DFT results

Within r²SCAN, MoSiC2 (P-4m2) is found to have an average volume per atom of 11.6 Å³/atom.
Within PET-OMAD-S (machine-learned potential), tetragonal Al3NiRhRu (P4mm) is found to have an average volume per atom of 12.7 Å³/atom.